| Crystal | Space group | Functional | Result |
|---|---|---|---|
| AlAg2Ca | No. 194 | PET-OMAD-S (machine-learned potential) | lowest optical-branch frequency at the BZ center (negative for an imaginary mode) -154.0 cm⁻¹ |
| Si2CGe | No. 8 | PBEsol+D3(BJ) | DOS within ~0.4 eV of EF 0.128 states/eV per atom |
| AgCuSb2O4 | No. 1 | MACE-MPA-0 (machine-learned potential) | volume per atom 17.4 Å³/atom |
| RuHf2 | No. 139 | AM05 | reflectivity at 589 nm 52.56 %; RI at 589 nm 4.461; extinction coefficient κ (λ = 589 nm) 2.791; RI at 193 nm 1.338; extinction coefficient κ (λ = 193 nm) 2.577 |